First-principles data

We ran RPBE on C3 O1 Ti4(011̄8) (R3̄m) and found that its RPBE molecular adsorption energy of N₂ is -0.20 eV. We ran r2SCAN+rVV10 on ordered ZnSe₀.₈S₀.₂ (R3m) and found that its theoretical density is 5.14 g/cm^3, its E_compound − E_competing phases is 8 meV/atom and its atomisation energy per atom is 3.08 eV per atom. We ran DFT-HSE06 on DyBi2O4Cl (P4/mmm) (remark: 4f levels left out) and found that its computed band gap E_g is 2.41 eV. When the (001) surface of Sr3Al2Si2 (Immm) is calculated with RPBE, the ΔE_H (RPBE) is 0.02 eV.